## TiVO4 (space group P21/m)
HSE06 results
remark: doubtful
computed width of the largest electronic gap close to E_F: 2.732 eV